Calculated properties

Formula; Symmetry; Case; Functional; Remark; Result
beta-MoSi2; -; copper at an interstitial site; HSE06 hybrid DFT; "a lower state may be missing; a further charge may be stable; this method missed its lab check"; "highest stable charge 1 e; lowest stable charge 0.00 e"
diamond (C); -; tungsten at an interstitial site; HSE06 hybrid DFT; "a lower state may be missing; this method missed its lab check"; "highest stable charge 1 e; lowest stable charge -1 e"
zinc-blende GaAs; F-43m; antimony atom occupying a gallium lattice site; DD-RSH-CAM; -; "highest stable charge 2 e; lowest stable charge 0.00 e"
rhombohedral AlF3; -; sodium at an interstitial site; HSE06 hybrid DFT; "a lower state may be missing; a further charge may be stable; this method missed its lab check"; "highest stable charge 1 e; lowest stable charge 0.00 e"
ZnInGaO4; R3m; tantalum atom occupying an indium lattice site; r2SCAN with HSE06 band edges; a further charge may be stable; "highest stable charge 2 e; lowest stable charge 0.00 e"
ceria (CeO2); Fm-3m; lanthanum atom occupying a cerium lattice site; HSE06 hybrid DFT; not checked against measurements; "highest stable charge 3 e; lowest stable charge -1 e"
rhombohedral YOF; -; titanium at an interstitial site; r2SCAN with HSE06 band edges; "a lower state may be missing; a further charge may be stable"; "highest stable charge 4 e; lowest stable charge 0.00 e"
monoclinic As2Te3; -; antimony atom occupying a tellurium lattice site, Wyckoff letter i, multiplicity 4, bonded to 3 As, mean bond length 2.82 Å; HSE06 hybrid DFT; "a charge may not be stable; a further charge may be stable; this method missed its lab check"; "highest stable charge 1 e; lowest stable charge -1 e"
corundum (Al2O3); -; antimony atom occupying an aluminum lattice site; HSE06 hybrid DFT; -; "highest stable charge 2 e; lowest stable charge -4 e"
wurtzite BeO; P63mc; Ge on Be's site; HSE06 hybrid DFT; a further charge may be stable; "highest stable charge 2 e; lowest stable charge -4 e"
beta-Si3N4; -; indium atom occupying a silicon lattice site; DD-RSH-CAM; "a lower state may be missing; a further charge may be stable; this method missed its lab check"; highest stable charge 0.00 e
α-As2Se3; -; antimony atom occupying a selenium lattice site, 4e Wyckoff site, 2 As neighbours, mean distance 2.45 Å; HSE06 hybrid DFT; "a charge may not be stable; not checked against measurements"; highest stable charge 3 e
GeSi3; P-4m2; nickel atom occupying a germanium lattice site, chemically ordered alloy; r2SCAN with HSE06 band edges; "a further charge may be stable; this method missed its lab check"; "highest stable charge 0.00 e; lowest stable charge -1 e"
GaAl7N8; Cm; hafnium atom occupying an aluminum lattice site, atomically ordered alloy, substitution at the 4b Wyckoff site, 4 neighbouring N atoms, average site–N distance 1.89 Å; DD-RSH-CAM; "a lower state may be missing; a further charge may be stable; this method missed its lab check"; highest stable charge 1 e
2H-MoSe2; -; silicon at an interstitial site; HSE06 hybrid DFT; "a lower state may be missing; this method missed its lab check"; highest stable charge 2 e
α-TeO2; -; tungsten atom occupying a tellurium lattice site; HSE06 hybrid DFT; a further charge may be stable; "highest stable charge 2 e; lowest stable charge 0.00 e"